compound & space group & case & functional & remark & result \\
\hline
one Ti atom on free-standing pristine monolayer 1T-PtSe2 & - & - & HSE06+rVV10 on r2SCAN+rVV10 geometries & not checked against measurements; may not be converged & through-sheet diffusion barrier from the deepest site 1.63 eV \\
reaction cyclo[CH2CH2CH2CH2CH2CH2]* → cyclo[CH2CH2CH2CH2CH2CH]* + H* on Al-terminated γ-TiAl(110) & - & - & RPBE//rev-vdW-DF2 & - & energy of the activated complex relative to the reactant in the gas phase 1.92 eV \\
Cu & Fm$\bar{3}$m & Si randomly substituted for Cu, 5.8 per 100 lattice sites & PBEsol & - & crystal density 8.99 g/cm³; volume change relative to the perfect crystal with the same number of lattice sites (uncertainty at least 0.5 percentage points) 0.8 % \\
unsupported (110) nanosheet comprising 6 cationic layers of t-HfO$_{2}$ (P42/nmc) & - & indexed on a 3.6 × 3.6 × 5.2 Å cell, with 1 NH3 taken up on each face per 26 Å² cell & LDA on r2SCAN+rVV10 geometries & not checked against measurements; the film left that phase as it relaxed, and what it became depends on the search; sensitive to the arrangement of H & abs. face-to-face vacuum-level offset 0.00 eV \\
pristine amorphous Al$_{2}$O$_{3}$ & - & reaction Hf(NMe2)4 → Hf(NMe2)3* + NMe2* (Hf(NMe2)4 = tetrakis(dimethylamido)hafnium) at a full inhibitor layer of (dimethylamino)trimethylsilane (bound by SiMe3(NMe2) → SiC4H12N* + CH3*; 0.9 per nm²), 1.11 nm² cell & rev-vdW-DF2//r2SCAN+rVV10 & not checked against measurements; one patch of a glass that a learned potential made & reaction energy with the products still adsorbed, referenced to the separated reactants -0.28 eV \\
amorphous In-Ga-Zn-O (In:Ga:Zn = 10:1:1) & - & Zn atom (bonded to 4 O; 1.94 Å from the defect) at an O vacancy (charge +2; the missing O was bonded to 2 In, 1 Ga and 1 Zn; nearest metals Zn at 1.9 Å, In at 2.3 Å, In at 2.5 Å, Ga at 2.5 Å and Ga at 3.6 Å) & HSE06 on r2SCAN geometries & such values missed their lab check; a learned potential made the glass & ⁶⁷Zn quadrupolar coupling constant C_Q 26.5 MHz \\
exchange reaction TaF$_{5}$(g) + SiH$_{2}$Cl$_{2}$(g) → TaClF$_{4}$(g) + SiH$_{2}$ClF(g) & - & - & CCSD(T)//ωB97X-D3(BJ) & not checked against measurements; its basis overbinds saddles with such heavy atoms, so the barrier is probably too low & activation enthalpy at 298 K relative to the separated reactants on the singlet surface 32.1 kJ/mol \\
HfRuSi (hafnium ruthenium silicide) & Ima2 & r2SCAN structure, axes c < a < b & r2SCAN + Boltzmann transport with a constant mean free path & not checked against measurements & relative resistivity change in a transverse magnetic field (orbital effect, averaged over three axes, B times mean free path of 100 T nm) 1.9 %; relative resistivity change in a transverse magnetic field (orbital effect, averaged over three axes, B times mean free path of 1000 T nm) 41 %; orbital Δρ/ρ (B ∥ I, three-axis average, Bℓ = 100 T nm) 0.52 %; orbital Δρ/ρ (B ∥ I, three-axis average, Bℓ = 1000 T nm) 9.4 % \\
CH$_{2}$CHC(C)O adsorbed on the Ru (10$\bar{1}$5) facet & - & - & rev-vdW-DF2 & this method missed its lab check & ΔE$_{f}$ (vs. CH$_{4}$(g), H$_{2}$O(g), H$_{2}$(g)) 2.80 eV \\
bond cleavage in CH$_{3}$NH$_{2}$* yielding CH$_{3}$* and NH$_{2}$* on a hexagonal MoSi$_{2}$(10$\bar{1}$1) surface terminated by Si atoms & - & - & RPBE//rev-vdW-DF2 & not checked against measurements & reaction energy with each species adsorbed separately -0.93 eV \\
MoCl4 adsorbed on Mo(110) precovered with 14.3 Zn per nm² & - & 1.12 nm² cell & optB88-vdW//rev-vdW-DF2 & the same calculation in rev-vdW-DF2 missed its lab check on clean surfaces & E$_{ads}$ (negative if bound) -2.24 eV \\
amorphous In-Ga-Zn-O (In:Ga:Zn = 2:1:1) & - & O atom (bonded to 1 In and 3 Zn; 3.10 Å from the defect) at interstitial H (charge -1; as a hydroxyl; nearest metals Zn at 2.5 Å, Zn at 2.6 Å, In at 2.6 Å, In at 2.8 Å and Ga at 2.8 Å) & LAK on r2SCAN geometries & such values missed their lab check; a learned potential made the glass; metals trap two of the electrons, and in HSE06 such forms are almost never as stable as charge +1; includes a lasting rearrangement of the glass; the sign means little, as η is near 1 & nuclear quadrupole coupling constant C_Q of ¹⁷O 1.35 MHz \\
a-Si$_{3}$N$_{4}$ with coverages of 4.3 nm⁻² for F and 4.3 nm⁻² for NH & - & etch step (*N)SiF3 + HF(g) → *NH + SiF4(g) (HF breaking the last Si-N back bond; once the site has reacted with 2 HF), at the Si that starts bonded to F at 1.57, F at 1.58, F at 1.58 and N at 1.67 Å, whose 1.67 Å bond breaks, 1.16 nm² cell & transition-state theory on HSE06-D3(BJ)//r2SCAN+rVV10 & r2SCAN+rVV10 missed its lab check on barriers; its edge-sharing tetrahedra may be unusually reactive; one patch of a glass that a learned potential made; one site of one small amorphous model; the surface is metastable, as it has a lower form & log10 of the reaction rate per free site in s⁻¹ from the gas phase at 1 Torr and 25 °C -9.7; log10 of the reaction rate per free site in s⁻¹ from the gas phase at 1 Torr and 250 °C -4.6; log10 of the reaction rate per free site in s⁻¹ from the gas phase at 1 Torr and 600 °C -1.9; decadic logarithm of the barrier-crossing rate constant in s⁻¹ from the adsorbed state at 25 °C -4.5; decadic logarithm of the barrier-crossing rate constant in s⁻¹ from the adsorbed state at 250 °C 2.2 \\
bare W(110) & - & reaction C6H13S* → C6H12 + SH* at a full inhibitor layer of hexanethiol (bound by HexSH → C6H13S* + ½ H2; 6.1 per nm²), 1.48 nm² cell & RPBE//r2SCAN+rVV10 & r2SCAN+rVV10 missed its lab check on layers' densities and losses; the product isn't quite the equation's; the reference surface relaxed to a lower form & ΔE$_{r}$ (products adsorbed on the surface) 1.47 eV \\
In at the Cu(111)/Ta$_{2}$N(0001) coincidence interface (trigonal Ta$_{2}$N, Ta-terminated) & - & one solute atom per 0.72 nm², matched at 13:9 surface cells, rotated by 13.9°, Ta2N strained by -1.2% and -1.2% & RPBE & the same calculation in r2SCAN missed its lab check; an idealized interface, with no sites tried inside the Ta2N; the conductor would break within itself first & effect of solute on work of separation, per solute atom, Rice-Wang (positive = cohesion-enhancing, negative = embrittling), Cu-side fracture surface carrying the solute -0.68 eV \\
low-density a-InGaZnO$_{4}$ (ρ = 5.53 g/cm³) & - & O atom (bonded to 2 In and 1 Ga; 3.69 Å from the defect) at interstitial H (charge -1; as a hydroxyl; nearest metals Zn at 2.4 Å, Zn at 2.6 Å, In at 2.8 Å, Zn at 3.2 Å and In at 3.3 Å) & r2SCAN & not checked against measurements; a learned potential made the glass; metals trap two of the electrons, and in HSE06 such forms are almost never as stable as charge +1; without the cell's charged background, about 0.2 eV higher per unit of positive charge; with the core hole its sign may differ & O 1s XPS binding energy shift (initial-state approximation) referenced to the mean of all O sites in the defect-free film -0.47 eV; initial-state O 1s core-level shift (CLS) from the same atom's binding energy in the pristine structure -0.16 eV \\
4H-SiC(0001), with one H on each top Si atom & - & etch step (*C)3SiH + H2O(g) + H2O(g) → (*C)3Si(OH) + H2(g) + H2O(g) (H2O replacing H, with a second H2O as the proton's relay), 0.98 nm² cell & HSE06-D3(BJ)//r2SCAN+rVV10 with a ωB97M-V cluster correction & not checked against measurements; on the hexagonally stacked one of this polytype's two terraces & energy of co-adsorption of both molecules prior to reaction (exothermic negative) -0.45 eV; energy of reaction for infinitely separated reactants and products -0.90 eV; energy of the adsorbed products relative to the separated reactants -1.20 eV; energy required to desorb both gaseous products 0.31 eV \\
initially bare wurtzite ZnO(10-10), after adsorbing 1.5 HBr per nm² & - & 1.34 nm² cell & r2SCAN+rVV10 & - & ⟨q$_{Bader}$⟩, added H, CN_O = 1 0.59 e; mean H-O bond length for added H bonded to 1 O 0.969 Å \\
InCl$_{2}$ → InCl + Cl (gas phase) & - & - & ωB97M-V//ωB97X-D3(BJ) & not checked against measurements & bond dissociation energy (BDE) at 0 K 1.87 eV \\
Al-Sc compound Al$_{2}$Sc & Fd$\bar{3}$m & Cl dopant on a Sc site (Cl$_{Sc}$) & RPBE & not checked against measurements & formation energy relative to the most stable Cl site in the extreme Al-rich limit, where a native defect has zero formation energy 0.00 eV; formation energy relative to the most stable Cl site in the extreme Sc-rich limit, where a native defect has zero formation energy 1.60 eV; relative formation energy of Cl (most stable site = 0) at chemical potentials midway between the two limits 0.22 eV \\
Σ37 (743)[-111] symmetric tilt grain boundary in CsCl-type NiAl & - & - & r2SCAN & not checked against measurements; a lower structure may exist; may depend on the cell's size & work of separation 3.20 J m⁻² \\
unsupported 8-cation-layer (011) slab cleaved from ferroelectric o-ZrO$_{2}$ (Pca21) & - & polar axis c, with 2 × (OH⁻ added on the positive face and H⁺ added on the negative face) per 38 Å² cell & r2SCAN+rVV10 & not checked against measurements & average cation–OH bond length for 3-fold coordinated OH on the negative polar surface 2.38 Å; mean q$_{Bader}$ of OH bound to 3 cations (P− surface) -0.75 e \\
Ge(111) with one Cl on each top Ge atom & - & etch step (*Ge)2GeCl2 + HCl(g) → (*Ge)GeCl3 + *GeH (HCl breaking the Ge-Ge back bond; once the site has reacted with 1 HCl), 1.25 nm² cell & r2SCAN+rVV10 & not checked against measurements; includes the strain of a crowded layer; other bonds change too; the product isn't quite the equation's & energy change from the separated reactants to the product -0.02 eV \\
an extra Mo atom in silicon-rich hydrogenated amorphous silicon nitride (SiN:H) with 13% H & - & charge +2, Fermi level at mid-gap, mean over cells' lowest sites & PBEsol on r2SCAN geometries & not checked against measurements; the glass is a bond-switching model & dissolution energy relative to bulk Mo 3.12 eV; E$_{sol}$ vs. isolated Mo atom -4.00 eV \\